Computed values

## Al2B4AsP3Sb2 (Cm)
HSE results
mean distance from P to its nearest neighbour: 2.011 Å
mean distance from As to its nearest neighbour: 2.206 Å

## K3BP2 (C2/c, no. 15)
r²SCAN results
mean distance from P to its nearest neighbour: 1.770 Å

## SrP (C2/m)
r²SCAN results
mean distance from P to its nearest neighbour: 2.521 Å

## Rb2PN5 (Fmmm)
r²SCAN results
mean distance from P to its nearest neighbour: 1.509 Å